First-principles data

Al_Si near the SiO₂/Al₀.₂₅Ga₀.₇₅N polar-face interfaces, d = 1.7 Å into a-SiO₂ from the metal-polar (0001) Al₀.₂₅Ga₀.₇₅N interface (#1), 4 O nearest neighbours by HSE06 (remark: one site in one model; this method missed its lab check) => 0/-1 trap level above the Al₀.₂₅Ga₀.₇₅N valence band edge 0.94 eV, distance below the Al₀.₂₅Ga₀.₇₅N CBM of the Fermi level at which charge states 0 and -1 have equal formation energy 2.78 eV, thermodynamic transition level ε(0/-1) relative to the valence band maximum of amorphous SiO₂ 1.94 eV, separation between the amorphous SiO₂ conduction-band edge and the 0/-1 trap level, EC − Et 5.53 eV
indium zinc oxide (amorphous, 2 In per 1 Zn), In atom (bonded to 5 O; 3.96 Å from the defect) at interstitial H (charge +1; as a hydroxyl; nearest metals Zn at 2.4 Å, In at 2.6 Å, In at 2.8 Å, In at 2.8 Å and In at 3.4 Å) by HSE06 on r2SCAN geometries (remark: such values missed their lab check, which had only other elements; a learned potential made the glass; includes a lasting rearrangement of the glass) => QCC C_Q for In-115 189 MHz
hafnon (hafnium silicate), germanium dopant on a hafnium site, spin magnetic moments of 0 and 1 μB in charge states 0 and -1, respectively by DD-r2SCAN (remark: one charge is never the lowest (negative U)) => transition level ε(-1/0) measured from the VBM 4.82 eV, transition level ε(-1/0) measured down from the CBM 3.77 eV
reaction Ni(cyclo[C(CHCH3)CHCHCHCH])(EtCp)* → Ni(EtCp)* + cyclo[C(CHCH3)CHCHCHCH]* on Ni/Si-terminated NiSi(010) (axes b < a < c) by rev-vdW-DF2 (remark: the surface itself rearranges) => Ni–C distance in the transition state, breaking bond 2.65 Å, absolute value of the transition-state imaginary frequency, frozen slab 60 cm-1, net Bader charge of the adsorbate at the transition state -1.64 e, zero-point energy contribution to the forward activation barrier -0.03 eV
monoclinic IGZO (InGaZnO₄) in P2/m, No. 10, tungsten dopant on an indium site complexed with a magnesium dopant on a zinc site, Ga and Zn ordered in rows, charge +1, spin 1, on the In site with 6 O at a mean 2.19 Å, about C1 symmetry, nucleus: O with 1 W at 2.02 Å, 1 Mg at 2.05 Å and 2 In at 2.20 to 2.26 Å, 2.02 Å from the atom with the most spin by r2SCAN on HSE06 geometries (remark: sensitive to the k-mesh; in a test radical the isotropic part was over 25% off the all-electron value) => ¹⁷O hyperfine coupling (Axx + Ayy + Azz)/3 -5.28 MHz, A_dip(¹⁷O) (A∥ = A_iso + 2A_dip) -2.73 MHz
formation of [Fe(C₆H₄O₂)₃]³⁻ and 2 H₂O from [Fe(C₆H₄O₂)₂(H₂O)₂]⁻ and C₆H₄O₂²⁻ in water, ligand, in any protonation state: catecholate by LC-ωPBE-D3(BJ)/SMD//B3LYP-D4 with no outer waters (remark: the same calculation in ωB97M-V/SMD missed its lab check; the method's mean absolute error on like measurements is 10.4 log units) => log10 of the stability constant at 25 °C 20.1
the reaction WF6(g) + 3 HCHO(g) → W(s) + 3 CO(g) + 6 HF(g) by RPBE//rev-vdW-DF2 (remark: this method missed its lab check, putting depositions too far uphill) => electronic reaction energy ΔEr 3.53 eV, Gibbs free energy change at 200 °C for gaseous reactants and products each at 1 bar 0.02 eV, Gibbs free energy change at 300 °C for gaseous reactants and products each at 1 bar -0.68 eV, Gibbs free energy change at 400 °C for gaseous reactants and products each at 1 bar -1.38 eV
NH₂/H-terminated GaN(10-10) (one NH₂ on each surface Ga, one H on each surface N), band of the antisymmetric deformation of CH3 bonded to Si (6 modes per cell) at the reacting site after the step N-H* + SiMe3(NMe2) → N-SiMe3* + HNMe2, 1.0 nm² surface cell by PBEsol (remark: not checked against measurements; another conformer than in r2SCAN+rVV10; the product may have lower forms; rough, from few k-points) => integrated IR absorption intensity per cell, summed over both in-plane polarisations 18 km/mol
β-Si₃N₄(0001) surface with 6.0 F atoms and 6.0 NH groups per nm², etch step (*N)2SiF2 + HF(g) + HF(g) → (*N)SiF3 + *NH + HF(g) (HF breaking the Si-N back bond, with a second HF as the proton's relay; once the site has reacted with 1 HF; the site also has a dative bond to *NH2), cell area 1.50 nm² by HSE06-D3(BJ)//r2SCAN+rVV10 with a ωB97M-V cluster correction (remark: r2SCAN+rVV10 missed its lab check on barriers; a higher saddle may lie on the way; a lower path may exist; other bonds change too) => backward activation energy Ea,b (adsorbed products as reference) 2.44 eV
hydrolysis of Si(OH)₃–GeH₃ (a cluster mimicking SiGe) at the Si–Ge bond promoted by H₃PO₄(aq), 3 additional explicit water molecules, 1 M etchant, associative mechanism by PBE0-D3(BJ)/SMD//B3LYP-D4 (remark: this method missed its lab check) => free energy of the product complex with respect to the isolated reactants at 25 °C -60.7 kJ mol⁻¹
reaction Mo((CH₃)₃CN)2(N(CH₃)₂)2* → Mo(CH₃C(CH₂)(CH₃)N)((CH₃)₃CN)(N(CH₃)₂)2* + H* on Mo(321) precovered with 5.4 Si per nm², supercell area of 1.67 nm² by RPBE//rev-vdW-DF2 (remark: the reactant is unbound in this method, so this means little) => intrinsic activation energy of the surface step, from the adsorbed reactant 0.00 eV
lone S atom on free-standing monolayer h-BN with a four-atom defect hole consisting of one B site and its three neighbouring sites by rev-vdW-DF2 on r2SCAN+rVV10 geometries (remark: barely checked against measurements) => binding energy Eb at the lowest-energy site (with respect to the isolated atom, positive for binding) 5.34 eV, energy relative to an adatom on the pristine sheet, at its deepest site -4.36 eV
zinc blende gallium arsenide, interstitial iron, charge +1, spin 3/2, about C3v symmetry, nucleus: Ga with 4 As at 2.39 to 2.50 Å and 1 Fe at 2.62 Å, 2.62 Å from the atom with the most spin by PBEsol on HSE06 geometries => spin-up minus spin-down electron count in the atom's Voronoi cell 0.005 electrons
diamond-cubic germanium in Fd-3m, No. 227, substitutional magnesium, at the measured lattice, charge -1, spin 1/2, about Cs symmetry, nucleus: Ge with 3 Ge at 2.42 to 2.44 Å and 1 Mg at 2.51 Å, 4.17 Å from the atom with the most spin, mean of 2 alike by HSE06 (remark: not fully relaxed; probably depends on the cell's size; sensitive to the k-mesh; the isotropic part lacks core polarization) => smallest-magnitude principal value of the ⁷³Ge hyperfine tensor -3.11 MHz, germanium-73 hyperfine tensor eigenvalue with the middle absolute value -3.34 MHz, largest-magnitude principal value of the ⁷³Ge hyperfine tensor -9.50 MHz
initially bare Nb(110), after adsorbing 6.5 N per nm², 0.92 nm² cell by r2SCAN+rVV10 (remark: a rebuilt layer, which a real surface needn't reach; this method missed its lab check on level shifts) => E_vac − EF 4.20 eV, Φ(modified) − Φ(unmodified) -0.49 eV
cubic Al1 Mo3 in Pm-3n, No. 223, Re impurity, rich limits from the elemental reference phases or the onset of spontaneous vacancy formation, neglecting secondary compound phases by r2SCAN (remark: this method missed its lab check; this route is in doubt) => Q (V_Mo mechanism, equilibrium, Mo-rich, from the most stable site) 6.77 eV, Al-rich equilibrium activation enthalpy of diffusion via V_Mo, with its most stable site as the zero of energy 6.43 eV
hexagonal lanthanum oxide in P-3m1, No. 164, silicon dopant on a lanthanum site, charge -1, Cs symmetry, local vibrational mode: the highest of 2, mainly a stretch of O-Si by r2SCAN (remark: the structure may be metastable in r2SCAN) => KE(O)/KE(mode) for O at 1.73 Å from defect Si (higher ratio of 2 such atoms) 0.45, fraction of the mode's kinetic energy localized on the defect's Si atom 0.29, kinetic energy distribution (KED) fraction for the more weakly contributing of 2 O atoms located 1.73 Å from the defect Si 0.17, modal KE fraction (O neighbour, 1.81 Å from defect Si) 0.04, angle between the c axis and the displacement of the defect Si atom 30 deg
gallium zinc oxide (amorphous, 1 Ga per 5 Zn), Zn atom (bonded to 4 O; to 5 O without the defect; 1.86 Å from the defect) at an O vacancy (charge 0; the missing O was bonded to 4 Zn; nearest metals Zn at 1.6 Å, Zn at 1.7 Å, Zn at 1.9 Å, Zn at 2.4 Å and Zn at 3.1 Å) by r2SCAN (remark: not checked against measurements; a learned potential made the glass; with the core hole its sign may differ) => initial-state Zn 1s core-level shift (CLS) from the mean Zn binding energy in the defect-free film 0.16 eV, Zn 1s binding energy shift without final-state effects, relative to the same atom in the absence of the defect 0.34 eV
YAl3N4 in Cm, Sr on Y's site, an ordered alloy, with the pure elements as reservoirs by rev-vdW-DF2 with HSE06 band edges (remark: not checked against measurements) => midgap formation energy 3.60 eV, defect charge state q (EF at midgap) -1 e
gallium zinc oxide (amorphous, 1 Ga per 2 Zn), Zn atom (with a share of the trapped electrons; neighbours O at 1.96 and 2.01 Å; nearest metal Zn at 2.45 Å; 1.54 Å from the defect) at an O vacancy with one H 3.9 Å away (charge -1; as H on metal; the missing O was bonded to 1 Ga and 3 Zn; the metals nearest to the vacant site are Zn at 1.5 Å, Zn at 1.6 Å, Zn at 1.8 Å, Zn at 2.0 Å and Zn at 3.3 Å) by HSE06 on r2SCAN geometries (remark: such values missed their lab check; a learned potential made the glass; metals trap two of the electrons, and in HSE06 such forms are almost never as stable as charge +1) => ⁶⁷Zn NMR quadrupolar coupling parameter C_Q 44.8 MHz, asymmetry parameter η of the electric field gradient tensor 0.30
CH₂CC adsorbate on Ir(100) by RPBE//rev-vdW-DF2 (remark: the same calculation in rev-vdW-DF2 missed its lab check) => energy of formation from CH₄(g) and H₂(g) 3.55 eV
amorphous phase of In-Ga-Zn-O with 2:3:1 cation stoichiometry, Ga atom (bonded to 5 O; 3.10 Å from the defect) at an O vacancy holding one H (charge +1; as H on metal; the missing O was bonded to 2 In and 2 Ga; nearest metals In at 2.1 Å, Ga at 2.2 Å, Ga at 2.4 Å, In at 2.5 Å and Zn at 2.9 Å) by r2SCAN (remark: such values missed their lab check; a learned potential made the glass; the sign means little, as η is near 1) => ⁷¹Ga quadrupole coupling C_Q (eQV_zz/h) 13.0 MHz, asymmetry parameter η of the electric field gradient tensor 0.92
a-SiO₂ with 4.1 F atoms/nm², etch step (*O)3SiF + HF(g) + HF(g) → (*O)2SiF2 + *OH + HF(g) (HF breaking the Si-O back bond, with a second HF as the proton's relay), Si center, neighbors before reaction F (1.56 Å), O (1.61 Å), O (1.62 Å) and O (1.64 Å), scission of the 1.64 Å bond, 1.45 nm² cell by r2SCAN+rVV10 (remark: one patch of a glass that a learned potential made; one site of one small amorphous model; the surface is metastable, as it has a lower form) => change in zero-point energy from the adsorbed reactant to the transition state -0.10 eV, ZPE correction to the transition-state energy relative to the separated reactants 0.06 eV, ZPE contribution to E_coads of both molecules before reaction 0.16 eV, zero-point energy correction to the reaction energy from separated reactants to separated products 0.08 eV
amorphous phase of In-Ga-Zn-O with 2:1:2 cation stoichiometry, In atom (bonded to 6 O; 3.70 Å from the defect) at an O vacancy with one H 2.9 Å away (charge -1; as H on metal; the missing O was bonded to 2 Ga and 1 Zn; the metals nearest to the vacant site are In at 2.1 Å, In at 2.1 Å, Zn at 2.2 Å, Zn at 3.3 Å and Ga at 3.4 Å) by r2SCAN (remark: not checked against measurements; a learned potential made the glass; it may ionize in a larger cell; metals trap two of the electrons, and in HSE06 such forms are almost never as stable as charge +1; includes a lasting rearrangement of the glass; without the cell's charged background, about 0.2 eV higher per unit of positive charge; with the core hole its sign may differ) => initial-state In 1s core-level shift (CLS) from the mean In binding energy in the defect-free film -0.17 eV, In 1s binding energy shift without final-state effects, relative to the same atom in the absence of the defect 0.04 eV